At the LDA level, the (010) surface of CoCuAl2 [Cmmm] (5.6 Å film) shows a surface energy of 2.23 J/m².